DFT results

## ZnWN2 (space group P63mc), temperature: 300
hybrid DFT (HSE06) results
HSE06 κph(300 K) along the crystallographic c axis from the Peierls–Boltzmann equation: 14.45 W/m·K

## CaMgSn3O8 (space group #186), temperature: 300
hybrid DFT (HSE06) results
HSE06 κph(300 K) along the crystallographic c axis from the Peierls–Boltzmann equation: 6.29 W/m·K
HSE06 isotope effect P = κ_pure/κ_nat − 1 on the lattice thermal conductivity at 300 K: 2.0 %

## NbSbO5 (space group #5), temperature: 300
hybrid DFT (HSE06) results
HSE06 κph(300 K) along the crystallographic c axis from the Peierls–Boltzmann equation: 14.50 W/m·K

## CuAlSi2As4 (space group #7), temperature: 300
hybrid DFT (HSE06) results
HSE06 κph(300 K) along the crystallographic c axis from the Peierls–Boltzmann equation: 22.85 W/m·K

## ZrSnO4 (space group #47), temperature: 300
hybrid DFT (HSE06) results
HSE06 κph(300 K) along the crystallographic c axis from the Peierls–Boltzmann equation: 32.28 W/m·K

## Li2BeSiO4 (space group #7), temperature: 300
hybrid DFT (HSE06) results
HSE06 κph(300 K) along the crystallographic c axis from the Peierls–Boltzmann equation: 25.92 W/m·K

## Ba2YAlO5 (space group #14), temperature: 300
hybrid DFT (HSE06) results
HSE06 κph(300 K) along the crystallographic c axis from the Peierls–Boltzmann equation: 1.65 W/m·K

## Sr3Nb4O8Te (space group #11), temperature: 300
hybrid DFT (HSE06) results
HSE06 κph(300 K) along the crystallographic c axis from the Peierls–Boltzmann equation: 1.84 W/m·K

## monoclinic La2Ti2O7, temperature: 300
hybrid DFT (HSE06) results
HSE06 κph(300 K) along the crystallographic c axis from the Peierls–Boltzmann equation: 1.07 W/m·K

## BS (space group #12), temperature: 300
HSE06+D3 results
HSE06 κph(300 K) along the crystallographic c axis from the Peierls–Boltzmann equation: 50.85 W/m·K

## RbGaSi7P2 (space group #11), temperature: 300
hybrid DFT (HSE06) results
HSE06 κph(300 K) along the crystallographic c axis from the Peierls–Boltzmann equation: 2.23 W/m·K

## Hf2Ta2O9 (space group #15), temperature: 300, grain: 20
hybrid DFT (HSE06) results
HSE06 κph(300 K) along the crystallographic c axis from the Peierls–Boltzmann equation: 8.93 W/m·K